First-principles data

## ZnInGaO4 (zinc indium gallium oxide) (No. 160), Na_{Zn} center
DD-RSH-CAM results
remark: a lower state may be missing; the host's gap may be too wide; this method missed its lab check
E(0/−1) - E_VBM: 1.97 eV
E_CBM - E(0/−1): 2.50 eV

## Co substituting for Ni at the Σ3 (112)[1-10] symmetric tilt grain boundary in CsCl-type NiAl, 2.49 solute atoms per nm²
r2SCAN + Landauer transport results
remark: this method missed its lab check on pure metals' clean boundaries; the solute hardly binds there; the solute's site lies off the boundary plane; what a magnetic solute adds depends strongly on the functional; the functionals differ on the solute's moment; may not be converged
segregation-induced change in GB specific resistance: 0.127 fΩ m²
Sharvin-corrected specific resistance: 0.418 fΩ m²
⟨R⟩, average electron reflection probability: 30.4 %
Landauer conductance per unit cross-sectional area: 0.7287 ×10¹⁵ S/m²

## β-Si3N4(0001) with 6.0 F and 6.0 NH per nm², recoil ejection of NH from the surface, kick 50° from the outward normal at a random open azimuth to the group NH as a whole, which has 2 N-Si bonds to the surface and whose N lies 1.32 Å below the highest atom, 1.50 nm² cell at 0 K, one trajectory after a recoil of 11.63 eV
r2SCAN molecular dynamics results
force on NH at 106.51 fs (positive back toward the surface): 0.02 eV/Å

## gaseous GeCl3(OEt), name: trichloro(ethoxy)germane
ωB97M-V//ωB97X-D3(BJ) results
proportion of O 2p character in the vertically ionised molecular orbital: 66 %
proportion of H 1s character in the vertically ionised molecular orbital: 17 %
proportion of C 2p character in the vertically ionised molecular orbital: 9 %
proportion of Cl 3p character in the vertically ionised molecular orbital: 6 %
RMS radius of the orbital vacated by vertical ionization: 1.5 angstrom

## InF3(01-12), reaction In* + 3 F* + HNMe2(g) → In vacancy + InF2(NMe2)(g) + HF(g) at a top In atom (originally bonded to 6 F), 1.17 nm² cell
r2SCAN+rVV10 results
remark: this method missed its lab check on which materials etch
total reaction energy per atom removed: 5.46 eV

## alpha-Al2O3 (No. 167), N_{i} center, using elemental reference phases for the atomic chemical potentials
hybrid DFT (HSE06) results
remark: a lower state may be missing; not checked against measurements
formation energy with the Fermi level at midgap: 7.12 eV
most stable charge state with the Fermi level at midgap: -1 e
defect formation energy ΔH_D,q (q = +3, E_F = E_V): 0.11 eV
defect formation energy ΔH_D,q (q = 0, E_F = E_V): 7.33 eV
defect formation energy ΔH_D,q (q = -1, E_F = E_V): 11.17 eV

## adsorbed H2 on Ru(10-15) (cyclopentadienyl precoverage 2.4 nm⁻²), surface cell area 1.69 nm²
optB88-vdW//rev-vdW-DF2 results
remark: the same calculation in rev-vdW-DF2 missed its lab check on clean surfaces; the search may have missed a lower arrangement of the layer
ΔE_ads (negative for stable adsorption): -0.48 eV

## reaction SiClF* → SiF* + Cl* on NiSi(010)
non-spin-polarized r2SCAN+rVV10//rev-vdW-DF2 results
remark: the same calculation in rev-vdW-DF2 missed its lab check; these minima needn't be the lowest
intrinsic forward barrier from the minimum immediately before the transition state: 0.057 eV
E_a,rev from the local minimum directly following the TS: 0.452 eV

## Ge–H bond oxidation by peracetic acid (PAA) in water for the Ge(GeH3)2(SiH3)-H cluster model of SiGe, 3 additional explicit water molecules, 1 M etchant, single-step oxidation
r2SCAN-D4/SMD//B3LYP-D4 results
remark: this method missed its lab check
complexation free energy at 25 °C (reactant complex minus separated reactants): 24.7 kJ/mol
relative free energy of the TS (Ge-H and O-O cleavage with Ge-O and H-O formation, separated reactants = 0, 25 °C): 60.9 kJ/mol
free energy of the product complex with respect to the isolated reactants at 25 °C: -326.0 kJ/mol

## wurtzite AlN doped with 8.33% B on the cation sites, (0001)-oriented film at -2% biaxial strain, single Al44B4N48 special quasirandom structure, monodomain
DFT (r2SCAN) results
remark: not checked against measurements
piezoelectric constant e33: 0.87 C/m²
piezoelectric constant e31: -0.64 C/m²
piezoelectric constant e15: -0.39 C/m²
effective thin-film piezoelectric coefficient e31,f: -0.87 C/m²

## Pt(111) slab with a single Ag-for-Pt substitution at 4.6 Å depth
rev-vdW-DF2 results
Ag height above the topmost atoms of the clean surface: -4.57 angstrom
off-site displacement of Ag: 0.01 angstrom
Ag–Pt NN distance: 2.79 angstrom
Bader effective charge of Ag: 0.26 e
maximum host-atom displacement Δr_max: 0.04 angstrom

## a-TiO2 slab with 4.1 surface OH per nm², HfCl4 adsorbed on a full inhibitor layer of aniline (bound by aniline + OH* → C6H6N* + H2O; 2.7 per nm²), less one molecule per cell,, surface cell area 1.46 nm², p = 10 Pa
transition-state theory on r2SCAN+rVV10 results
remark: not checked against measurements; one patch of a glass that a learned potential made; with estimated vibrations
base-10 logarithm of the equilibrium fractional coverage of the intact adsorbate at 250 °C, without reactions: 0.0

## gas-phase dissociative ionization e⁻ + WPhF5 → WPhF4⁺ + F + 2 e⁻
PBE0-D3(BJ)//ωB97X-D3(BJ) results
remark: not checked against measurements
0 K thermochemical threshold energy: 11.79 eV

## gas-phase reaction WO(OiPr)4 → W(O)H(OiPr)3 + Me2CO
transition-state theory on r2SCAN-D4//PBE0-D3(BJ) results
remark: not checked against measurements
base-10 logarithm of the high-pressure limiting rate constant (in s⁻¹) at 200 °C: -5.9
base-10 logarithm of the high-pressure limiting rate constant (in s⁻¹) at 300 °C: -2.5
base-10 logarithm of the high-pressure limiting rate constant (in s⁻¹) at 400 °C: -0.1

## MoO2Cl* dissociation to MoOCl* + O* at the (111) surface of molybdenum
harmonic transition-state theory on RPBE//rev-vdW-DF2 results
log10(k_1/s⁻¹), forward step, T = 200 °C: 6.8
log10(k_1/s⁻¹), forward step, T = 300 °C: 8.0
log10(k_1/s⁻¹), forward step, T = 400 °C: 8.8
log10(k_rev/s⁻¹) at 300 °C, per site at unit coverages: 11.1

## gas-phase dissociative ionization e⁻ + W(NtBu)(NMe2) → W(NtBu) + NMe2⁺ + 2 e⁻
B2GP-PLYP-D3(BJ)//ωB97X-D3(BJ) results
remark: not checked against measurements; a ground state's spin is unsure; spin-contaminated; the ion is taken intact, though it has a lower isomer
0 K thermochemical threshold energy: 12.32 eV

## the Σ3 (110) twist grain boundary in diamond-cubic Si
DFT-PBEsol results
remark: not checked against measurements
excess energy of the grain boundary per unit area: 0.631 J m⁻²

## 4-atom Ag cluster on α-cristobalite SiO2(101) at 4.9 F nm⁻², most stable horizontal arrangement
r2SCAN+rVV10 results
shortest Ag-Ag distance in the cluster: 2.57 angstrom
closest contact with a surface F atom: 2.63 angstrom
net atomic charge summed over the cluster, Bader method: 0.12 e
m_s of the cluster (Hirshfeld, net): 0.0 Bohr magnetons
binding energy of the cluster to the surface, relative to the free cluster in the same frozen geometry (positive if bound): 0.75 eV

## bare TiN(100), P atom (bonded to 3 H, and to Ti of the surface) of intact adsorbed PH3, coverage 0.86 per nm²
r2SCAN ΔSCF on r2SCAN+rVV10 geometries results
remark: not checked against measurements
ΔE_B(P 2p3/2) relative to P bound to 3 H in PH3(g), with the adsorbate-free work function φ added to the Fermi-referenced E_B: -2.51 eV
P 2p3/2 BE shift due to initial-state effects, relative to P with bonds to 3 H in PH3 vapor, with the adsorbate-free surface's WF added: 0.70 eV
screening contribution to the P 2p3/2 binding energy shift with respect to P bound to 3 H in gaseous PH3, with the work function of the adsorbate-free surface added: -3.21 eV

## rock-salt SnAs (Fm-3m), averaged over orientations, single crystal with fully diffuse surfaces
PBEsol + a Boltzmann size-effect model results
remark: not checked against measurements; its bulk resistivity comes from a calculation that missed its lab check; the phonons aren't converged
295 K resistivity of a 5 nm-thick film: 17.3 micro-ohm cm
295 K resistivity of a 10 nm-thick film: 12.3 micro-ohm cm
295 K resistivity of a 20 nm-thick film: 9.77 micro-ohm cm
295 K resistivity of a 50 nm-thick film: 8.28 micro-ohm cm

## monoclinic HfO2 (P21/c), Mo on Hf's site, charge +2
hybrid DFT (HSE06) results
Mo–O distance (7th nearest O atom): 2.27 angstrom
bond-stretching force constant k between Mo and its 7th closest O atom: -3.6 eV/Å²

## formation of [IrH(SiH3)(acac)(CO)2] by gas-phase oxidative addition of SiH4 to [Ir(acac)(CO)2], acac: acetylacetonate
transition-state theory with Eckart tunneling on ωB97M-V//ωB97X-D3(BJ) results
remark: this method missed its lab check on rates; may be far slower at low pressure
log10 P_rxn (per collision, T = 100 °C, high-pressure limit): -12.1
log10 P_rxn (per collision, T = 200 °C, high-pressure limit): -10.4
log10 P_rxn (per collision, T = 300 °C, high-pressure limit): -9.2
log10 P_rxn (per collision, T = 400 °C, high-pressure limit): -8.4

## polar orthorhombic (Pca21) HfO2 with Zr on 50% of the cation sites, with the dopants filling adjacent cation planes in turn, normal to the polar phase's b axis, stress-free, Hf16Zr16O64 cell, single domain, axis 1 the long one and 3 along the polarization as counted from fluorite
DFT (r2SCAN) results
remark: not checked against measurements
elastic modulus C44: 91 GPa
elastic modulus C55: 89 GPa
elastic modulus C66: 129 GPa

## pair of neutral Ar and Fe atoms in vacuum, collision: head-on, energy: CM frame, electronic state: lowest found
scalar-relativistic MP2 results
remark: not checked against measurements
minimum internuclear distance at a collision energy of 3 eV: 1.824 angstrom
minimum internuclear distance at a collision energy of 30 eV: 1.192 angstrom
minimum internuclear distance at a collision energy of 100 eV: 0.902 angstrom
minimum internuclear distance at a collision energy of 300 eV: 0.693 angstrom
minimum internuclear distance at a collision energy of 1000 eV: 0.4835 angstrom
minimum internuclear distance at a collision energy of 3000 eV: 0.3241 angstrom